Relaxed structures from a DFT study of an Al vacancy near the interface of Si3N4 on the polar faces of Al0.25Ga0.75N

They can include metastable forms and reference structures, such as a clean host or a free molecule. Learned potentials proposed many of the starting structures, and made any amorphous part.

A periodic cell (Al19Ga55H21N146Si50, charge +2, net moment 1 μB), relaxed in r2SCAN:
291
Lattice="11.4786 0 0 -0.4415 11.4701 0 -0.3003 -0.2072 23.7841" pbc="T T T"
H 7.232 10.302 0.044
N 10.186 1.22 0.475
N 0.037 6.652 0.536
N 9.169 4.429 0.681
N 6.981 2.006 0.829
N 3.824 2.74 0.835
N 0.743 3.545 0.835
N 6.079 5.062 0.775
N 2.122 8.922 0.838
N 10.548 9.701 0.803
N 4.297 11.101 0.788
N 8.287 7.402 0.935
N 5.23 8.077 0.944
N 1.627 0.443 0.954
N 3.108 5.832 0.975
N 7.446 10.435 1.026
Ga 8.748 2.522 1.224
Al 0.39 1.707 1.34
Ga 10.134 7.877 1.318
Al 9.236 10.988 1.294
Ga 6.522 0.297 1.407
Ga 3.351 0.923 1.402
Ga 5.673 3.229 1.387
Ga 2.566 4.122 1.443
Ga 10.947 4.899 1.388
Ga 7.831 5.594 1.435
Ga 1.78 7.07 1.364
Al 0.823 10.206 1.389
Al 4.763 6.306 1.469
Ga 3.882 9.358 1.508
Ga 6.969 8.647 1.581
N 8.788 2.542 3.245
N 9.214 10.959 3.223
N 0.345 1.781 3.261
N 10.959 4.868 3.304
N 10.093 7.862 3.288
N 0.838 10.103 3.294
N 6.514 0.236 3.405
N 3.471 0.995 3.387
N 5.651 3.369 3.358
N 2.565 4.087 3.401
N 7.817 5.572 3.368
N 4.817 6.4 3.426
N 1.725 7.133 3.35
N 6.915 8.637 3.509
N 3.87 9.379 3.465
Ga 1.654 0.457 3.874
Ga 10.089 1.264 3.92
Ga 6.998 2.067 3.89
Ga 0.794 3.542 3.946
Ga 9.201 4.313 3.933
Al 3.025 5.864 3.909
Ga 10.54 9.666 3.916
Ga 3.894 2.803 3.961
Al 6.082 5.104 3.976
Ga -0.033 6.63 3.984
Ga 8.332 7.358 3.965
Al 2.09 8.877 4.024
Ga 7.463 10.456 3.95
Ga 4.315 11.19 3.96
Al 5.166 8.158 4.066
N 1.98 8.8 5.838
N 1.688 0.461 5.864
N 10.097 1.242 5.881
N 7.005 2.009 5.876
N 3.902 2.793 5.911
N 0.775 3.546 5.91
N 9.249 4.314 5.892
N 6.103 5.085 5.867
N 2.997 5.862 5.851
N -0.048 6.532 5.942
N 8.344 7.362 5.909
N 10.507 9.67 5.872
N 7.427 10.47 5.912
N 5.146 8.225 6.068
Al 6.709 0.299 6.529
Ga 3.373 1.06 6.521
Ga 0.379 1.75 6.544
Ga 8.791 2.532 6.504
Ga 5.676 3.286 6.523
Ga 2.547 4.08 6.516
Al 10.979 4.798 6.511
Ga 7.883 5.563 6.501
Al 1.704 7.122 6.463
Ga 10.147 7.88 6.514
Ga 7.096 8.67 6.542
Ga 0.855 10.116 6.502
Ga 9.244 10.938 6.535
Ga 4.738 6.283 6.566
N 4.454 9.291 6.722
N 4.346 9.255 8.001
N 6.561 0.208 8.386
N 8.772 2.489 8.444
N 11.006 4.765 8.411
N 7.846 5.536 8.436
N 1.758 7.073 8.377
N 3.438 0.973 8.462
N 0.432 1.686 8.513
N 5.648 3.259 8.476
N 2.62 3.99 8.476
N 4.848 6.245 8.496
N 10.15 7.901 8.466
N 7.038 8.601 8.457
N 0.851 10.185 8.502
N 9.222 10.918 8.485
Ga 9.217 4.293 9.038
Ga -0.041 6.554 9.028
Ga 8.386 7.318 9.031
Al 5.37 7.954 9.021
Ga 4.343 11.15 8.975
Ga 10.103 1.233 9.117
Ga 7.003 2.001 9.096
Al 3.918 2.752 9.092
Ga 0.853 3.497 9.14
Al 6.142 4.983 9.069
Ga 3.035 5.782 9.118
Ga 7.46 10.396 9.1
Al 1.718 0.437 9.154
Ga 1.895 8.769 9.183
Ga 10.537 9.69 9.2
N 0 6.621 10.945
N 8.363 7.359 10.927
N 5.224 8.065 10.87
N 4.281 10.991 10.9
N 7.048 1.958 11.049
N 3.915 2.732 10.981
N 9.207 4.296 10.952
N 6.145 4.971 10.951
N 2.979 5.814 11.046
N 7.443 10.398 11.039
N 1.693 0.429 11.058
N 10.079 1.281 11.052
N 0.83 3.474 11.131
N 2.188 8.782 11.063
N 10.567 9.741 11.207
Ga 10.977 4.844 11.546
Ga 6.47 0.147 11.576
Al 8.798 2.564 11.587
Ga 5.676 3.201 11.647
Ga 7.875 5.6 11.601
Ga 4.798 6.241 11.564
Ga 10.115 7.883 11.617
Ga 7.005 8.58 11.563
Al 3.948 9.236 11.584
Ga 3.478 0.932 11.672
Al 0.364 1.685 11.654
Al 1.681 7.024 11.701
Ga 2.614 4.022 11.797
Ga 9.14 11.019 11.784
Ga 0.942 10.119 11.9
H 3.667 1.023 13.234
H 0.255 1.453 13.224
N 6.09 0.009 13.401
N 8.947 2.936 13.385
N 6.983 8.274 13.437
N 10.799 5.192 13.459
N 8.08 5.762 13.504
N 5.016 6.103 13.45
N 1.396 7.148 13.547
N 9.998 7.811 13.498
N 4.062 8.687 13.524
N 5.578 3.127 13.721
N 2.957 4.27 13.655
N 9.033 -0.023 13.792
N 1.574 9.828 13.801
H 6.552 3.38 13.935
H -0.014 4.524 13.89
Si 9.151 4.556 13.947
H 4.264 9.622 13.92
Si 8.4 7.41 14.015
Si 5.494 7.613 14.044
Si -0.211 6.834 14.13
Si 4.558 4.651 14.219
H 0.453 2.637 14.309
Si 2.388 8.34 14.316
H 9.329 10.956 14.358
Si 5.63 1.339 14.465
Si 6.96 11.165 14.47
Si 8.853 1.711 14.567
N 0.554 3.386 15.003
N 7.275 1.366 15.134
Si 2.175 3.897 15.127
Si 0.898 10.604 15.106
N 1.534 0.804 15.373
N 10.672 10.648 15.524
N 9.202 4.309 15.611
N 3.378 2.739 15.704
N 5.69 7.657 15.749
N 8.464 7.857 15.713
N 4.668 0.468 15.761
N 10.104 1.831 15.764
N 6.589 10.173 15.78
N 4.714 4.838 15.943
N -0.383 6.79 15.872
Si 10.62 3.453 16.038
N 2.815 8.05 15.993
Si -0.093 0.805 16.139
Si 3.028 1.18 16.144
H 9.034 5.1 16.22
N 1.952 5.257 16.242
Si 7.037 8.588 16.302
Si 4.373 7.932 16.747
N 1.283 10.013 16.738
Si 4.542 3.348 16.844
Si 9.804 7.584 16.755
Si 5.274 10.866 16.78
H 6.437 2.077 16.942
Si 0.502 5.751 17.012
Si 3.444 5.399 17.055
Si -0.367 10.194 17.148
N 4.245 9.58 17.381
N 11.078 4.21 17.474
Si 2.511 9.17 17.455
N 5.7 2.371 17.587
H 6.808 6.049 17.7
N 2.602 1.354 17.792
N 10.296 8.917 17.793
N -0.141 0.313 17.858
N 9.396 6.434 17.945
N 6.851 0.123 18.032
N 4.053 6.709 17.95
N 7.079 8.772 18.012
N 3.493 4.008 18.053
H 2.043 0.618 18.197
N 0.605 6.753 18.443
H 8.742 2.144 18.508
Si 7.926 5.996 18.656
Si 7.37 10.365 18.741
Si 2.669 2.738 18.796
Si 10.061 3.891 18.915
Si 5.918 1.282 19.017
N 9.644 2.209 18.974
N 8.354 4.433 19.206
Si 10.565 6.518 19.229
N 2.107 8.859 19.19
Si 10.36 0.688 19.272
N 8.977 10.676 19.36
Si 10.108 9.302 19.497
Si 6.497 8.13 19.578
Si 4.27 6.287 19.678
N 4.979 -0.054 19.822
N 1.293 3.035 19.823
Si 1.604 7.277 19.794
N 10.928 4.985 19.938
N 3.803 2.315 19.992
N 5.422 4.914 20.025
N 2.563 5.868 20.13
N 7.495 6.87 20.109
N 4.888 7.933 20.128
N 6.396 2.485 20.241
N 9.896 7.779 20.175
N 6.637 9.76 20.182
Si 7.106 4.055 20.3
N 2.139 0.328 20.37
Si 1.714 10.073 20.436
Si 1.126 4.664 20.468
N -0.031 9.897 20.451
Si 4.891 3.382 20.616
Si 3.771 0.753 20.657
Si 4.779 9.742 20.663
Si 1.123 1.606 20.908
N 10.982 0.947 20.997
H -0.393 10.708 20.97
Si 8.69 7.385 21.328
N 0.705 7.383 21.416
H 0.164 8.248 21.372
N 3.134 9.886 21.539
Si 7.259 10.101 21.78
N 8.362 0.293 22.014
N 7.338 4.339 22.044
N 0.776 4.845 22.186
N 9.543 6.044 22.222
N 8.204 8.755 22.194
H 7.547 0.855 22.283
N 4.065 0.955 22.342
N 4.504 3.666 22.276
N 5.529 10.155 22.277
Si 9.8 1.273 22.357
N 1.659 2.308 22.399
N 10.098 3.052 22.379
H 5.461 6.175 22.399
Si -0.165 6.258 22.492
Si 8.95 4.424 22.684
Si 5.754 4.782 22.793
Si 4.043 10.837 22.808
Si 3.414 2.433 22.89
Si 0.362 3.367 22.89
H 1.918 8.695 23.601
H 10.181 9.461 23.563
H 7.918 7.382 23.709
H 4.965 7.935 23.707

A periodic cell (Al19Ga55H21N146Si50, charge -3), relaxed in r2SCAN:
291
Lattice="11.4786 0 0 -0.4415 11.4701 0 -0.3003 -0.2072 23.7841" pbc="T T T"
H 7.196 10.388 0.006
N 10.19 1.2 0.463
N 0.041 6.634 0.522
N 6.976 1.976 0.731
N 9.169 4.411 0.671
N 3.831 2.731 0.827
N 0.747 3.523 0.832
N 6.09 5.03 0.755
N 10.556 9.681 0.792
N 4.296 11.082 0.814
N 1.631 0.425 0.881
N 3.102 5.812 0.897
N 8.302 7.369 0.902
N 2.159 8.924 0.899
N 5.214 8.079 0.968
N 7.46 10.435 0.978
Ga 8.708 2.496 1.262
Ga 10.137 7.865 1.324
Al 9.237 10.966 1.308
Al 0.404 1.67 1.357
Ga 5.687 3.176 1.404
Ga 10.947 4.867 1.399
Ga 7.83 5.576 1.444
Al 4.757 6.277 1.435
Ga 1.802 7.06 1.353
Al 0.835 10.21 1.389
Ga 6.524 0.297 1.527
Ga 3.343 0.905 1.519
Ga 2.588 4.108 1.462
Ga 6.989 8.652 1.519
Ga 3.913 9.412 1.703
N 8.78 2.54 3.246
N 9.238 10.93 3.213
N 0.315 1.763 3.257
N 5.663 3.313 3.347
N 10.948 4.84 3.302
N 4.834 6.267 3.34
N 1.682 7.072 3.331
N 10.098 7.843 3.277
N 0.83 10.087 3.286
N 6.615 0.238 3.383
N 3.389 1.042 3.374
N 2.561 4.096 3.396
N 7.824 5.549 3.362
N 6.969 8.602 3.42
N 3.843 9.131 3.58
Ga 1.706 0.464 3.905
Ga 10.067 1.243 3.92
Ga 6.964 1.973 3.939
Ga 0.808 3.51 3.945
Ga 9.194 4.283 3.946
Al 3.034 5.844 3.906
Al 2.049 8.816 3.927
Ga 10.536 9.665 3.911
Ga 3.89 2.723 3.964
Al 6.09 5.025 3.965
Ga -0.058 6.593 3.977
Ga 8.334 7.348 3.965
Al 5.261 7.999 3.955
Ga 7.412 10.459 3.95
Ga 3.924 9.544 5.702
N 2.997 5.88 5.831
N 5.255 8.103 5.837
N 2.077 8.864 5.831
N 1.663 0.487 5.881
N 10.083 1.246 5.887
N 6.993 1.996 5.914
N 3.891 2.806 5.919
N 0.771 3.565 5.913
N 9.254 4.32 5.901
N 6.111 5.058 5.854
N -0.035 6.57 5.931
N 8.348 7.37 5.904
N 10.523 9.667 5.868
N 7.429 10.464 5.913
N 4.357 11.183 6.423
Al 6.561 0.24 6.506
Ga 3.428 1.014 6.505
Ga 0.371 1.758 6.546
Ga 8.756 2.521 6.51
Ga 5.664 3.274 6.528
Ga 2.569 4.085 6.506
Al 10.982 4.82 6.514
Ga 7.873 5.576 6.49
Ga 4.771 6.347 6.496
Al 1.723 7.124 6.465
Ga 10.117 7.892 6.521
Ga 6.985 8.668 6.484
Ga 0.821 10.181 6.518
Ga 9.203 10.932 6.53
N 6.638 0.266 8.43
N 10.994 4.816 8.416
N 7.835 5.578 8.435
N 1.713 7.102 8.352
N 6.971 8.641 8.428
N 3.371 1.093 8.51
N 0.408 1.732 8.532
N 8.773 2.539 8.46
N 5.638 3.304 8.498
N 2.609 4.056 8.481
N 4.836 6.314 8.453
N 10.117 7.933 8.473
N 0.829 10.237 8.495
N 9.228 10.936 8.492
Ga 4.324 11.186 8.718
N 3.924 9.311 8.891
Ga 9.207 4.337 9.029
Al 6.114 5.047 9.048
Ga -0.037 6.62 9.027
Ga 8.327 7.384 9.02
Al 5.274 8.063 9.006
Ga 2.081 8.868 9.042
Ga 10.087 1.259 9.104
Ga 6.997 2.023 9.098
Al 3.894 2.797 9.092
Ga 0.848 3.544 9.121
Ga 3.03 5.856 9.086
Ga 7.442 10.425 9.079
Al 1.725 0.492 9.156
Ga 10.564 9.721 9.187
N 6.139 5.032 10.942
N 8.363 7.407 10.934
N 5.283 8.062 10.914
Al 3.924 9.374 10.884
N 4.296 11.203 10.871
N 3.909 2.827 11.008
N 9.207 4.336 10.959
N 2.978 5.886 11.043
N -0.001 6.665 10.956
N 2.123 8.836 11.046
N 7.446 10.418 11.043
N 1.707 0.488 11.114
N 10.079 1.316 11.057
N 7.058 2.012 11.075
N 0.826 3.523 11.131
N 10.572 9.784 11.219
Ga 6.461 0.176 11.544
Ga 10.977 4.894 11.525
Ga 3.531 1.005 11.611
Al 0.363 1.734 11.65
Al 8.795 2.599 11.579
Ga 5.691 3.266 11.63
Ga 7.868 5.646 11.579
Ga 4.796 6.317 11.588
Ga 10.115 7.928 11.607
Ga 6.985 8.616 11.595
Al 1.691 7.122 11.688
Ga 9.134 11.042 11.749
Ga 2.609 4.103 11.777
Ga 0.977 10.137 11.884
H 0.23 1.545 13.229
H 3.967 1.204 13.306
N 6.088 -0.062 13.378
N 8.946 2.949 13.392
N 10.798 5.21 13.459
N 8.088 5.779 13.499
N 5.046 6.08 13.474
N 9.995 7.829 13.506
N 6.976 8.281 13.482
N 1.397 7.158 13.565
N 5.572 3.15 13.71
N 2.949 4.273 13.663
N 4.052 8.578 13.652
H 4.255 9.584 13.694
N 9.007 -0.005 13.803
N 1.593 9.832 13.837
H -0.009 4.544 13.869
Si 9.151 4.569 13.932
H 6.54 3.372 13.964
Si 8.395 7.422 14.013
Si -0.206 6.853 14.119
Si 5.467 7.614 14.069
Si 4.565 4.64 14.207
Si 5.482 1.282 14.332
H 0.43 2.649 14.285
Si 2.428 8.34 14.321
H 9.302 10.968 14.348
Si 6.926 11.173 14.466
Si 8.793 1.713 14.558
N 0.541 3.378 15.006
N 7.2 1.37 15.093
Si 2.166 3.887 15.118
Si 0.893 10.588 15.12
N 1.5 0.797 15.377
N 10.662 10.629 15.545
N 9.196 4.323 15.603
N 3.349 2.715 15.706
N 8.469 7.859 15.726
N 4.621 0.425 15.754
N 10.066 1.826 15.767
N 5.701 7.614 15.795
N 6.577 10.166 15.787
N 4.701 4.809 15.948
N -0.385 6.787 15.876
Si 10.602 3.445 16.021
Si -0.127 0.796 16.13
Si 3.005 1.153 16.14
N 2.777 8.013 16.056
H 9.055 5.123 16.204
N 1.946 5.231 16.257
Si 7.028 8.579 16.301
Si 4.525 3.317 16.828
Si 9.806 7.582 16.756
Si 4.365 7.912 16.758
N 1.284 10.029 16.772
Si 5.248 10.847 16.759
H 6.38 2.01 16.885
Si 0.497 5.742 17.005
Si 3.444 5.374 17.058
Si -0.368 10.196 17.165
N 4.239 9.56 17.396
N 11.062 4.195 17.465
Si 2.5 9.143 17.458
N 5.68 2.331 17.563
H 6.812 6.038 17.685
N 2.587 1.33 17.793
N 10.303 8.91 17.806
N -0.163 0.314 17.865
N 9.397 6.427 17.946
N 6.843 0.106 18.031
N 4.058 6.676 17.964
N 7.086 8.761 18.018
N 3.489 3.979 18.053
H 2.045 0.588 18.207
N 0.604 6.731 18.446
H 8.732 2.127 18.51
Si 7.923 5.985 18.646
Si 7.36 10.351 18.744
Si 2.667 2.71 18.795
Si 10.052 3.876 18.903
Si 5.905 1.26 19.003
N 9.63 2.196 18.983
N 8.347 4.419 19.188
Si 10.566 6.5 19.229
N 2.099 8.834 19.202
Si 10.352 0.678 19.287
N 8.969 10.663 19.369
Si 10.103 9.288 19.507
Si 6.494 8.12 19.58
Si 4.273 6.263 19.679
N 4.971 -0.076 19.817
N 1.288 3.012 19.816
Si 1.602 7.252 19.8
N 10.923 4.962 19.927
N 3.805 2.282 19.984
N 5.421 4.888 20.008
N 2.561 5.842 20.131
N 7.493 6.851 20.098
N 4.889 7.911 20.134
N 6.393 2.468 20.213
N 9.897 7.759 20.172
N 6.631 9.747 20.184
Si 7.104 4.034 20.291
N 2.136 0.305 20.373
Si 1.117 4.636 20.47
N -0.036 9.879 20.463
Si 1.714 10.049 20.451
Si 4.889 3.356 20.608
Si 3.771 0.724 20.671
Si 4.772 9.733 20.677
Si 1.12 1.585 20.915
N 10.979 0.926 20.999
H -0.393 10.698 20.974
Si 8.691 7.358 21.322
N 0.701 7.353 21.409
H 0.166 8.221 21.374
N 3.131 9.869 21.544
Si 7.253 10.083 21.788
N 8.358 0.274 22.02
N 7.345 4.313 22.023
N 0.765 4.819 22.176
N 9.543 6.016 22.203
N 8.205 8.734 22.162
N 4.071 0.928 22.342
N 4.506 3.637 22.256
N 5.519 10.136 22.272
H 7.571 0.794 22.434
Si 9.797 1.248 22.398
N 1.668 2.297 22.385
N 10.104 3.03 22.369
H 5.467 6.125 22.377
Si -0.167 6.233 22.506
Si 8.952 4.393 22.69
Si 5.76 4.739 22.798
Si 3.423 2.402 22.911
Si 0.368 3.342 22.901
Si 4.043 10.818 22.863
H 10.193 9.447 23.554
H 7.946 7.31 23.675
H 4.875 7.992 23.737
H 2.025 8.731 23.673

A periodic cell (Al19Ga55H21N146Si50, charge +4, net moment 1 μB), relaxed in r2SCAN:
291
Lattice="11.4786 0 0 -0.4415 11.4701 0 -0.3003 -0.2072 23.7841" pbc="T T T"
H 7.296 10.242 0.036
N 10.183 1.216 0.473
N 0.033 6.641 0.537
N 9.169 4.422 0.682
N 6.984 2.007 0.824
N 3.823 2.737 0.834
N 0.743 3.539 0.836
N 6.081 5.049 0.78
N 2.106 8.902 0.804
N 10.548 9.689 0.798
N 4.294 11.093 0.789
N 8.29 7.387 0.937
N 5.247 8.05 0.916
N 1.616 0.434 0.951
N 3.108 5.821 0.987
N 7.462 10.416 1.02
Ga 8.753 2.518 1.218
Ga 6.553 0.287 1.349
Al 0.383 1.704 1.336
Ga 10.134 7.866 1.316
Al 9.248 10.979 1.292
Ga 3.332 0.927 1.368
Ga 5.672 3.22 1.386
Ga 2.561 4.114 1.446
Ga 10.945 4.892 1.388
Ga 7.832 5.582 1.44
Ga 1.772 7.055 1.361
Ga 3.874 9.304 1.425
Al 0.821 10.192 1.375
Al 4.767 6.289 1.468
Ga 6.974 8.631 1.575
N 8.784 2.531 3.247
N 9.223 10.95 3.222
N 0.345 1.773 3.263
N 10.958 4.857 3.307
N 1.722 7.12 3.347
N 10.094 7.851 3.288
N 0.843 10.093 3.284
N 6.528 0.218 3.39
N 3.468 0.979 3.392
N 5.649 3.353 3.365
N 2.568 4.07 3.409
N 7.815 5.56 3.373
N 4.821 6.388 3.428
N 3.866 9.331 3.399
N 6.921 8.627 3.504
Ga 4.319 11.136 3.664
Ga 1.644 0.443 3.86
Ga 10.086 1.256 3.913
Ga 6.996 2.054 3.878
Ga 0.792 3.534 3.946
Ga 9.201 4.304 3.929
Al 3.027 5.856 3.899
Ga 10.546 9.651 3.909
Ga 7.478 10.438 3.939
Ga 3.896 2.789 3.958
Al 6.082 5.092 3.98
Ga -0.033 6.619 3.983
Ga 8.336 7.345 3.961
Al 5.175 8.145 4.047
Al 2.087 8.861 4.013
N 3.002 5.864 5.849
N 2.006 8.804 5.83
N 1.65 0.455 5.862
N 10.077 1.236 5.881
N 6.991 1.992 5.877
N 3.903 2.773 5.918
N 0.775 3.542 5.916
N 9.249 4.314 5.892
N 6.096 5.075 5.875
N -0.039 6.529 5.944
N 8.349 7.351 5.907
N 10.528 9.652 5.868
N 7.47 10.451 5.905
N 5.152 8.253 6.052
Ga 8.796 2.549 6.505
Ga 5.675 3.282 6.541
Ga 2.539 4.107 6.52
Al 10.98 4.8 6.514
Ga 7.88 5.559 6.503
Al 1.711 7.13 6.461
Ga 10.152 7.867 6.514
Ga 7.115 8.659 6.54
Ga 0.866 10.095 6.507
Ga 9.288 10.918 6.537
Al 6.916 0.322 6.612
Ga 3.163 1.212 6.631
Ga 0.332 1.758 6.55
Ga 4.738 6.294 6.567
N 4.537 9.351 6.708
N 4.384 9.296 7.975
N 6.577 0.215 8.408
N 8.771 2.486 8.445
N 11.005 4.759 8.415
N 7.844 5.532 8.438
N 1.758 7.069 8.381
N 3.428 0.979 8.492
N 0.431 1.682 8.52
N 5.645 3.258 8.491
N 2.621 3.986 8.482
N 4.842 6.249 8.5
N 10.148 7.896 8.467
N 7.036 8.598 8.454
N 0.853 10.181 8.509
N 9.226 10.914 8.487
Ga 9.216 4.293 9.042
Ga -0.045 6.549 9.031
Ga 8.385 7.312 9.032
Al 5.365 7.956 9.018
Ga 4.352 11.149 8.973
Ga 10.1 1.229 9.128
Ga 7.009 2.016 9.12
Al 3.921 2.766 9.122
Ga 0.848 3.496 9.148
Al 6.141 4.989 9.074
Ga 3.031 5.782 9.126
Ga 7.475 10.378 9.118
Al 1.7 0.425 9.188
Ga 1.869 8.755 9.205
Ga 10.535 9.681 9.206
N -0.002 6.619 10.949
N 8.358 7.357 10.928
N 5.217 8.064 10.869
N 4.28 10.991 10.895
N 3.917 2.729 11.007
N 9.204 4.293 10.955
N 6.141 4.971 10.96
N 7.446 10.392 11.047
N 1.688 0.425 11.083
N 10.077 1.278 11.06
N 7.047 1.958 11.065
N 0.829 3.472 11.144
N 2.975 5.801 11.066
N 2.182 8.775 11.076
N 10.566 9.736 11.21
Ga 6.473 0.14 11.574
Al 8.8 2.564 11.597
Ga 10.97 4.845 11.551
Ga 7.876 5.6 11.604
Ga 4.797 6.242 11.565
Ga 10.11 7.879 11.619
Ga 7.001 8.575 11.566
Al 3.943 9.234 11.587
Ga 3.478 0.919 11.684
Al 0.357 1.685 11.672
Ga 5.683 3.203 11.655
Al 1.674 7.019 11.71
Ga 2.613 4.008 11.791
Ga 9.144 11.013 11.794
Ga 0.932 10.109 11.912
H 3.675 1.016 13.245
H 0.246 1.477 13.245
N 6.104 -0.001 13.398
N 8.941 2.937 13.393
N 6.973 8.273 13.439
N 10.781 5.197 13.462
N 8.062 5.763 13.51
N 4.992 6.103 13.46
N 9.991 7.812 13.5
N 4.055 8.684 13.528
N 1.399 7.123 13.562
N 2.988 4.213 13.701
N 9.047 -0.03 13.793
N 5.589 3.123 13.751
N 1.562 9.814 13.806
H -0.036 4.528 13.891
H 4.256 9.619 13.924
H 6.568 3.371 13.952
Si 9.136 4.558 13.956
Si 8.392 7.411 14.019
Si -0.224 6.834 14.136
Si 5.485 7.621 14.051
Si 4.602 4.649 14.244
H 0.451 2.663 14.314
Si 2.384 8.332 14.326
H 9.346 10.952 14.363
Si 5.67 1.327 14.456
Si 6.978 11.148 14.467
Si 8.864 1.704 14.566
N 0.536 3.412 15.012
N 7.29 1.352 15.137
Si 0.895 10.602 15.106
Si 2.127 3.952 15.171
N 1.543 0.809 15.364
N 10.673 10.659 15.525
N 9.181 4.316 15.621
N 4.67 0.511 15.747
N 8.458 7.86 15.715
N 10.107 1.839 15.767
N 3.314 2.802 15.78
N 5.684 7.657 15.753
N 6.582 10.171 15.78
N -0.392 6.798 15.876
N 4.734 4.846 15.961
N 2.813 8.052 16.002
Si -0.093 0.812 16.14
Si 3.036 1.174 16.126
Si 10.599 3.466 16.052
H 9.013 5.11 16.226
N 1.948 5.294 16.264
Si 7.033 8.587 16.308
N 1.282 10.022 16.736
Si 9.796 7.593 16.761
Si 4.373 7.951 16.752
Si 5.281 10.88 16.781
H 6.459 2.087 16.948
Si 4.586 3.379 16.879
Si 0.482 5.773 17.029
Si 3.446 5.429 17.066
Si -0.368 10.201 17.151
N 4.237 9.604 17.368
N 11.076 4.224 17.479
Si 2.505 9.181 17.46
N 5.717 2.376 17.591
H 6.805 6.052 17.703
N 2.609 1.363 17.779
N 10.291 8.927 17.794
N -0.125 0.326 17.86
N 6.852 0.131 18.029
N 3.495 4.013 18.047
N 9.393 6.443 17.953
N 4.063 6.725 17.958
N 7.074 8.775 18.015
H 1.935 0.679 18.106
H 8.742 2.152 18.509
N 0.595 6.768 18.453
Si 7.922 6.001 18.66
Si 7.372 10.369 18.74
Si 2.664 2.738 18.807
Si 10.059 3.899 18.922
Si 5.925 1.278 19.03
N 9.647 2.217 18.969
N 8.354 4.438 19.208
Si 10.557 6.528 19.243
N 2.108 8.866 19.188
Si 10.361 0.696 19.273
N 8.977 10.686 19.352
Si 10.104 9.311 19.499
Si 6.497 8.138 19.584
Si 4.272 6.303 19.692
N 4.982 -0.048 19.82
N 1.292 3.041 19.819
Si 1.6 7.286 19.798
N 10.927 4.992 19.944
N 3.812 2.32 19.982
N 5.416 4.916 20.013
N 2.562 5.872 20.12
N 7.491 6.873 20.114
N 4.887 7.943 20.136
N 6.398 2.488 20.244
N 9.886 7.79 20.183
N 6.637 9.769 20.18
N 2.139 0.34 20.349
Si 7.113 4.056 20.303
Si 1.71 10.083 20.427
Si 1.122 4.671 20.472
N -0.031 9.903 20.45
Si 4.895 3.385 20.622
Si 3.769 0.755 20.652
Si 4.779 9.749 20.664
Si 1.12 1.608 20.907
N 10.982 0.951 20.995
H -0.395 10.709 20.975
Si 8.683 7.393 21.338
N 0.7 7.385 21.415
H 0.164 8.254 21.375
N 3.129 9.899 21.531
Si 7.254 10.114 21.778
N 8.358 0.304 22.005
N 7.336 4.339 22.044
H 7.54 0.875 22.247
N 0.778 4.847 22.188
N 9.539 6.048 22.225
N 8.194 8.765 22.2
N 4.059 0.961 22.339
N 4.503 3.669 22.277
N 5.524 10.165 22.275
Si 9.797 1.277 22.354
N 1.659 2.311 22.395
N 10.098 3.054 22.378
H 5.46 6.169 22.401
Si -0.169 6.257 22.494
Si 8.95 4.426 22.685
Si 5.756 4.778 22.8
Si 4.038 10.843 22.8
Si 3.41 2.44 22.887
Si 0.361 3.368 22.891
H 1.87 8.659 23.565
H 10.174 9.448 23.558
H 7.919 7.358 23.71
H 5.005 7.881 23.678
